Calculated properties

HSE06 predicts that interstitial N in an amorphous HfO2/amorphous SiO2 stack between TiN(001) electrodes with 1.7 extra O per nm² (in the electrode's outer plane at interface 2 (with the amorphous SiO2), 8.6×10¹³ per cm²) (remark: one site in one model; not checked against measurements) has a ΔE_f at the gate-electrode Fermi level, N2 molecules as reference of 1.44 eV.
r2SCAN gives interstitial H in a heterostructure of monoclinic HfO2(010) between TiN(001) electrodes carrying 3.7 extra O per square nanometre (5.6 Å from the electrode's outer plane at interface 1, in the monoclinic HfO2, 9.4×10¹³ per cm²) (remark: one site in one model; includes a wider rearrangement of the stack; only one void was searched; not checked against measurements) a ΔE_f at the gate-electrode Fermi level, H2 molecules as reference of 0.78 eV.